monoclinic HfO<sub>2</sub> in No. 14, interstitial Cu next to a S-on-O substitution (Cu<sub>i</sub>–S<sub>O</sub>), charge +2, spin 1/2, on the O site with 3 Hf at a mean 2.08 Å, about C1 symmetry, nucleus: O with 1 Cu at 1.95 Å and 3 Hf at 2.14 to 2.18 Å, 1.95 Å from the atom with the most spin
functional: r2SCAN on HSE06 geometries
remark: in a test radical the isotropic part was over 25% off the all-electron value
isotropic hyperfine interaction with the oxygen-17 nucleus: -33.1 MHz
axial component of the ¹⁷O hyperfine tensor, (A∥ − A<sub>iso</sub>)/2: -16.2 MHz

diamond(111), with one H on each top C atom, after replacing 4.6 H per nm² by F, removal of one surface atom as CF(g), in-plane supercell area: 0.88 nm2
functional: r2SCAN+rVV10
remark: not checked against measurements; an upper bound
E<sub>rem</sub>, lowest value among the sites found, any ligands sourced from the surface: 9.90 eV

Al-substituted CdTe (F-43m, 6.25% Al occupancy on the Cd site, 9.0×10²⁰ cm⁻³), periodic impurity array (q = 0), undoped r2SCAN+rVV10 latt. params., w/o SOC
functional: TASK on r2SCAN geometries
remark: not checked against measurements; the sampled k-points may miss some valleys
Fermi energy E<sub>F</sub> above the conduction-band minimum (CBM): 1.002 eV

CoSi<sub>2</sub> in No. 225, boron trapped by the silicon vacancy, B coordination: 4 Co + 3 Si, vacancy E<sub>f</sub> included, reference states: α-B (rhombohedral) and pure Si
functional: r2SCAN+rVV10 on rescaled r2SCAN geometries
remark: not checked against measurements
heat of solution without zero-point correction: 1.83 eV

gaseous GaMe(NMe2)2, name: bis(dimethylamido)(methyl)gallium
functional: binary-encounter-Bethe (BEB) theory on G0W0 levels//ωB97X-D3(BJ)
remark: not checked against measurements
σ<sub>ion</sub> (total, electron impact, 8 eV): 0.0306 Å²
σ<sub>ion</sub> (total, electron impact, 10 eV): 0.648 Å²
σ<sub>ion</sub> (total, electron impact, 12 eV): 1.55 Å²
σ<sub>ion</sub> (total, electron impact, 15 eV): 3.70 Å²
σ<sub>ion</sub> (total, electron impact, 20 eV): 8.94 Å²
σ<sub>ion</sub> (total, electron impact, 30 eV): 16.4 Å²

Ge vacancy near the interface in a HfO<sub>2</sub>/SiO<sub>2</sub>/Si<sub>0.75</sub>Ge<sub>0.25</sub>(001) stack, Si<sub>0.75</sub>Ge<sub>0.25</sub> strained to Si, 7.3 Å into the Si0.75Ge0.25 from interface 4, the lower (001) face of Si0.75Ge0.25 against SiO2, at a site bonded to 1 Ge + 3 Si, Fermi level at the VBM of Si0.75Ge0.25, against Ge
functional: HISS
remark: one site in one model; the defect moves or rebonds away from this site; not checked against measurements
defect formation energy in charge state 0: 4.11 eV

amorphous In-Zn-O with In:Zn = 1:1, O atom (bonded to 3 In and 1 Zn; 2.05 Å from the defect) at interstitial H (charge +1; as a hydroxyl; nearest metals In at 2.6 Å, In at 2.7 Å, In at 2.7 Å, In at 2.8 Å and In at 2.9 Å)
functional: DFT-r2SCAN
remark: not checked against measurements; a learned potential made the glass; without the cell's charged background, about 0.2 eV higher per unit of positive charge; with the core hole its sign may differ
initial-state O 1s core-level shift (CLS) from the mean O binding energy in the defect-free film: 0.46 eV
initial-state O 1s core-level shift (CLS) from the same atom's binding energy in the pristine structure: 0.13 eV

the reaction SiH2Cl* → SiH2* + Cl* on Sc/Si-terminated ScSi(010) (axes c < a < b)
functional: rev-vdW-DF2
remark: this method missed its lab check
E<sub>TS</sub> − E<sub>IS</sub>, with the adsorbed reactant as initial state: 0.00 eV

one zinc atom incorporated on the titanium sublattice of Ti<sub>5</sub>Si<sub>3</sub> at 5.1 Å below the Si/Ti-terminated (0001) face
functional: RPBE on rescaled rev-vdW-DF2 geometries
remark: the same calculation in rev-vdW-DF2 missed its lab check on pure metals
reaction energy ΔE for host + Zn(s) → Zn-substituted host + Ti(s): 1.72 eV

Rh(CH2CHCHCH2)Cp adsorbed on Rh(111) precovered with 12.7 H per nm², periodic surface cell of 1.57 square nanometres
functional: rev-vdW-DF2
shortest adsorbate-surface Rh-Rh bond length: 2.54 Å
minimum adsorbate–surface C–Rh distance: 2.12 Å
max. Rh-C bond length (adsorbate): 2.22 Å
maximum C-C bond length within the adsorbate: 1.50 Å

gaseous InMe(NH3), name: ammine(methyl)indium
functional: binary-encounter-Bethe (BEB) theory on G0W0 levels//ωB97X-D3(BJ)
remark: not checked against measurements
electron energy at the ionization cross section maximum: 68 eV

a-InGaZnO<sub>4</sub>, O atom (neighbours Ga at 1.85 Å (which has 4 O), In at 2.06 Å (5 O), In at 2.13 Å (6 O)), quenched sample no. 5, free of defects, convolved with a 1 eV broadening function, energies calibrated on the observed peak of ZnO
functional: r2SCAN with a full core hole
remark: not checked against measurements; a learned potential made the glass
oxygen K-edge photoabsorption cross section at peak 1 of 2: 1.02 Mb
O K-edge XAS peak cross-section (peak 2 of 2): 0.79 Mb

Gd:HfO<sub>2</sub> in the antipolar Pbca phase, 12.5 cation% Gd, with compensating V_O on 3.12% of O sites, in-plane lattice fixed to the polar phase's (001) plane at +2% biaxial strain, most stable orientation of this phase, one Hf<sub>28</sub>Gd<sub>4</sub>O<sub>62</sub> special quasirandom structure
functional: r2SCAN+rVV10
average AIM (Bader) charge of Gd: 2.21 e
average AIM (Bader) charge of Hf: 2.72 e
average AIM (Bader) charge of O: -1.37 e

rhombohedral BaTiO3 in R3m, Ir on Ba's site
functional: DD-RSH-CAM
d<sub>min</sub>(Ir–O), q = -1: 2.04 Å
Ir dopant offset from the lattice site at q = -1: 1.67 Å

amorphous Ga-Zn oxide (Ga:Zn = 5:1), Ga atom (bonded to 4 O; 3.89 Å from the defect) at an O vacancy (charge +2; the missing O was bonded to 2 Ga and 2 Zn; nearest metals Ga at 2.2 Å, Ga at 2.4 Å, Zn at 2.5 Å, Zn at 2.8 Å and Ga at 3.4 Å)
functional: HSE06 on r2SCAN geometries
remark: such values missed their lab check; a learned potential made the glass
nuclear quadrupole coupling constant C_Q of ⁷¹Ga: 24.0 MHz

InP in No. 216, P primary knock-on atom (PKA), coordination 4 In, 144-atom box, 0 K, recoil angle ≈3° to [-1-1-1] and 3° to a PKA-to-neighbor bond vector, impact parameter b = 0.1 Å for In 2.5 Å ahead
functional: r2SCAN molecular dynamics
remark: not checked against measurements; may be off, as a trajectory didn't conserve energy well; from the kinematics of one head-on collision with a free atom
E<sub>min</sub> of H ions to transfer E<sub>d</sub> (any surviving defect): 134 eV
E<sub>min</sub> of He ions to transfer E<sub>d</sub> (any surviving defect): 40.5 eV
E<sub>min</sub> of B ions to transfer E<sub>d</sub> (any surviving defect): 21.4 eV
E<sub>min</sub> of F ions to transfer E<sub>d</sub> (any surviving defect): 17.4 eV
E<sub>min</sub> of Ar ions to transfer E<sub>d</sub> (any surviving defect): 16.7 eV
E<sub>min</sub> of As ions to transfer E<sub>d</sub> (any surviving defect): 19.8 eV